Within HSE06 on r2SCAN geometries, an O atom (bonded to 1 In and 2 Ga; 3.42 Å from the defect) at an O vacancy (charge +2; the missing O was bonded to 1 In, 2 Ga and 1 Zn; nearest metals Ga at 2.2 Å, Ga at 2.2 Å, In at 2.3 Å, Zn at 2.7 Å and In at 3.3 Å) in a-InGaZnO$_4$ (remark: such values missed their lab check; a learned potential made the glass) is found to have an electric quadrupole coupling constant C_Q of the O-17 nucleus of 6.38 MHz.
An O atom (bonded to 4 In; 3.53 Å from the defect) at an O vacancy (charge 0; the missing O was bonded to 4 In; nearest metals In at 1.6 Å, In at 2.1 Å, In at 2.1 Å and In at 2.7 Å) in a-In$_2$O$_3$ was studied in DFT (r2SCAN) (remark: such values missed their lab check; a learned potential made the glass; it may ionize in a larger cell), where its electric quadrupole coupling constant C_Q of the O-17 nucleus equals -2.14 MHz and its asymmetry parameter η of the electric field gradient tensor equals 0.36.
An O atom (bonded to 2 In and 1 Zn; 3.13 Å from the defect) at an O vacancy (charge 0; the missing O was bonded to 2 In, 1 Ga and 1 Zn; nearest metals Ga at 1.5 Å, In at 1.9 Å, Zn at 2.0 Å, In at 2.6 Å and Ga at 3.0 Å) in amorphous In-Ga-Zn oxide (In:Ga:Zn = 3:1:2) was studied in HSE06 on r2SCAN geometries (remark: such values missed their lab check; a learned potential made the glass), where its electric quadrupole coupling constant C_Q of the O-17 nucleus equals 4.28 MHz.
An O atom (bonded to 4 In and 1 Zn; 3.44 Å from the defect) at an O vacancy holding two H (charge +2; as one H on metal and a hydroxyl; the missing O was bonded to 4 In and 1 Zn; nearest metals Zn at 2.0 Å, In at 2.3 Å, In at 2.6 Å, In at 2.7 Å and In at 2.8 Å) in amorphous oxide of In and Zn in the atomic ratio 5:1 was studied in LAK on r2SCAN geometries (remark: such values missed their lab check; a learned potential made the glass), where its electric quadrupole coupling constant C_Q of the O-17 nucleus equals -1.97 MHz.
Within DFT (r2SCAN), an O atom (bonded to 2 In and 1 Ga; 1.57 Å from the defect) at an O vacancy (charge +2; the missing O was bonded to 1 In and 2 Ga; nearest metals Ga at 2.1 Å, In at 2.3 Å, Ga at 2.8 Å, In at 3.4 Å and Ga at 3.4 Å) in amorphous oxide of In and Ga in the atomic ratio 3:1 (remark: such values missed their lab check; a learned potential made the glass; includes a lasting rearrangement of the glass) is found to have an electric quadrupole coupling constant C_Q of the O-17 nucleus of 5.39 MHz and an asymmetry parameter η of the electric field gradient tensor of 0.42.
An O atom (bonded to 2 In and 2 Zn; 2.77 Å from the defect) at interstitial H (charge -1; as a hydroxyl; nearest metals Zn at 2.4 Å, Zn at 2.4 Å, Zn at 2.6 Å, In at 2.9 Å and In at 3.0 Å) in In-Ga-Zn oxide (amorphous, 2:1:2 metal atomic ratio) was studied in LAK on r2SCAN geometries (remark: such values missed their lab check; a learned potential made the glass; it may ionize in a larger cell; metals trap two of the electrons, and in HSE06 such forms are almost never as stable as charge +1; includes a lasting rearrangement of the glass), where its electric quadrupole coupling constant C_Q of the O-17 nucleus equals 2.21 MHz.
An O atom (bonded to 1 In and 2 Ga; 3.46 Å from the defect) at an O vacancy (charge 0; the missing O was bonded to 3 In and 1 Ga; nearest metals In at 1.8 Å, Ga at 1.9 Å, In at 2.6 Å, In at 3.4 Å and In at 3.6 Å) in amorphous In-Ga-Zn oxide (In:Ga:Zn = 2:1:1) was studied in HSE06 on r2SCAN geometries (remark: such values missed their lab check; a learned potential made the glass), where its electric quadrupole coupling constant C_Q of the O-17 nucleus equals 6.02 MHz.
Within HSE06 on r2SCAN geometries, an O atom (bonded to 2 In and 2 Zn at 1.88 to 2.17 Å) in In-Ga-Zn oxide (amorphous, 1:1:2 metal atomic ratio) (pristine structure from quench run 3) (remark: such values missed their lab check; a learned potential made the glass) is found to have an electric quadrupole coupling constant C_Q of the O-17 nucleus of -2.23 MHz.
Within HSE06 on r2SCAN geometries, an O atom (bonded to 1 Ga and 3 Zn at 1.88 to 2.28 Å) in amorphous oxide of Ga and Zn in the atomic ratio 1:5 (pristine structure from quench run 1) (remark: such values missed their lab check; a learned potential made the glass) is found to have an electric quadrupole coupling constant C_Q of the O-17 nucleus of 3.52 MHz.
Within HSE06 on r2SCAN geometries, an O atom (bonded to 2 In and 2 Ga; 3.44 Å from the defect) at interstitial H (charge +1; as a hydroxyl; nearest metals In at 2.6 Å, Ga at 2.8 Å, In at 2.8 Å, Ga at 3.0 Å and Ga at 3.0 Å) in amorphous oxide of In and Ga in the atomic ratio 1:1 (remark: such values missed their lab check; a learned potential made the glass) is found to have an electric quadrupole coupling constant C_Q of the O-17 nucleus of 4.31 MHz.
Within LAK on r2SCAN geometries, an O atom (bonded to 3 In and 1 Zn at 1.99 to 2.33 Å) in amorphous oxide of In and Zn in the atomic ratio 2:1 (pristine structure from quench run 1) (remark: such values missed their lab check; a learned potential made the glass) is found to have an electric quadrupole coupling constant C_Q of the O-17 nucleus of -3.46 MHz.
An O atom (bonded to 3 In; 3.34 Å from the defect) at interstitial H (charge -1; as a hydroxyl; nearest metals In at 2.6 Å, Zn at 2.6 Å, In at 2.7 Å, In at 2.8 Å and Zn at 2.9 Å) in In-Ga-Zn oxide (amorphous, 10:1:1 metal atomic ratio) was studied in DFT (r2SCAN) (remark: such values missed their lab check; a learned potential made the glass; it may ionize in a larger cell; metals trap two of the electrons, and in HSE06 such forms are almost never as stable as charge +1), where its electric quadrupole coupling constant C_Q of the O-17 nucleus equals 4.24 MHz and its asymmetry parameter η of the electric field gradient tensor equals 0.27.
Within HSE06 on r2SCAN geometries, an O atom (bonded to 2 Ga and 1 Zn; 2.85 Å from the defect) at interstitial H (charge +1; as a hydroxyl; nearest metals Ga at 2.3 Å, Zn at 2.4 Å, Ga at 3.3 Å, Zn at 3.3 Å and Zn at 3.4 Å) in In-Ga-Zn oxide (amorphous, 1:3:2 metal atomic ratio) (remark: such values missed their lab check; a learned potential made the glass) is found to have an electric quadrupole coupling constant C_Q of the O-17 nucleus of 6.43 MHz.
Within LAK on r2SCAN geometries, an O atom (bonded to 1 In, 2 Ga and 1 Zn; 2.38 Å from the defect) at an O vacancy holding one H (charge -1; as H on metal; the missing O was bonded to 2 In and 2 Ga; nearest metals Ga at 2.0 Å, In at 2.1 Å, In at 2.2 Å, Ga at 2.2 Å and In at 3.5 Å) in In-Ga-Zn oxide (amorphous, 3:2:1 metal atomic ratio) (remark: such values missed their lab check; a learned potential made the glass; metals trap two of the electrons, and in HSE06 such forms are almost never as stable as charge +1; the sign means little, as η is near 1) is found to have an electric quadrupole coupling constant C_Q of the O-17 nucleus of -2.18 MHz.
An O atom (bonded to 3 Ga; 3.01 Å from the defect) at an O vacancy holding one H (charge -1; as H on metal; the missing O was bonded to 3 Ga; nearest metals Ga at 1.5 Å, Ga at 1.7 Å, Ga at 1.9 Å, Ga at 3.3 Å and Ga at 3.5 Å) in amorphous oxide of Ga and Zn in the atomic ratio 5:1 was studied in DFT (r2SCAN) (remark: such values missed their lab check; a learned potential made the glass; metals trap two of the electrons, and in HSE06 such forms are almost never as stable as charge +1), where its electric quadrupole coupling constant C_Q of the O-17 nucleus equals 5.51 MHz and its asymmetry parameter η of the electric field gradient tensor equals 0.48.
An O atom (bonded to 3 In and 1 Zn; 2.82 Å from the defect) at interstitial H (charge -1; as a hydroxyl; nearest metals Zn at 2.2 Å, Zn at 2.4 Å, Zn at 2.4 Å, In at 2.6 Å and Zn at 2.7 Å) in amorphous oxide of In and Zn in the atomic ratio 1:3 was studied in HSE06 on r2SCAN geometries (remark: such values missed their lab check; a learned potential made the glass; it may ionize in a larger cell; metals trap two of the electrons, and in HSE06 such forms are almost never as stable as charge +1; includes a lasting rearrangement of the glass; the sign means little, as η is near 1), where its electric quadrupole coupling constant C_Q of the O-17 nucleus equals 2.20 MHz.